Computed values

1. TiO2 in the rutile structure with Ga on 2 of the Ti sites and Li on 2 of the interstitial sites in 8 formula units, lowest-energy configuration found, relaxed to zero stress, space group C2, parent rutile axes with a ≤ b: LDA (remark: the same calculation in r2SCAN+rVV10 missed its lab check; functionals give different forms of the rutile cell; undoped rutile TiO2 comes out much too soft) frequency of the a-polarised soft phonon 200 cm⁻¹, soft-mode wavenumber along b 156 cm⁻¹, soft-mode frequency along the c axis 123 cm⁻¹, proportion of the ionic dielectric response along a arising from the soft phonon 0.41, b-axis soft-mode contribution normalized to the b-axis ionic dielectric constant 0.11, soft-mode share of the c-axis lattice permittivity 0.19